Simulation summary

Q: What does TPSS give for the point defect Ge_S^{0} in a sheet of GeS (32-atom host supercell)?
A: The IP is 5.04 eV.

Q: What does r²SCAN give for a 2D sheet of BiSb3Se3Te3 (Cm) (2-layer stack) (remark: doubtful)?
A: The IP is 5.40 eV.

Q: What does PBE+D3 give for a (010) film of InGaAlAs3 (about 10 Å thick ({100} on the underlying tetragonal axes))?
A: The IP is 4.95 eV.

Q: What does r²SCAN give for a 2D sheet of MoTe4W (Cm) (2-layer stack) (remark: doubtful)?
A: The IP is 4.94 eV.

Q: What does GGA-PBEsol give for the (010) facet of hessite (Ag2Te) (4.4 Å slab)?
A: The IP is 4.25 eV.

Q: What does HSE06+D4 give for the (101) facet of defect stannite Ga2S4Zn (18.6 Å slab)?
A: The IP is 7.00 eV.

Task: estimate the MS2 result for the (100) surface of stishovite (SiO2) (P42/mnm) (10.6 Å film).
Answer: IP 8.90 eV
In experiments on SiO2 (amorphous), the ionisation energy is 9.4 eV.

Task: estimate the GGA-PBEsol result for a 2D sheet of I2Te2Th (C2/m) (1L).
Answer: IP 5.50 eV

Q: What does GGA-PBE give for the (11-20) facet of AlGaO3 (R-3) (9.8 Å slab)?
A: The IP is 7.00 eV.

Q: What does GGA-PBE give for the (11-20) facet of InN3ScY (P3m1) (10.1 Å slab)?
A: The IP is 3.68 eV.

Q: What does LDA give for the (0001) facet of A-type O3Sc2 (5.5 Å slab)?
A: The IP is 7.52 eV.

Task: estimate the HSE result for the (001) facet of Si (H-capped slab of thickness 5.4 Å).
Answer: IP 5.87 eV